* MnCo2Zn4 (R-3m, No. 166): PBEsol (remark: doubtful: the cells may differ in a second way, such as a distortion that only some of them made, so their differences needn't come from the stated change) lowest optical phonon at the zone centre (negative if imaginary) 107.7 cm⁻¹
* LuHCl (R-3m, No. 166): BEEF-vdW volume 18 Å³/atom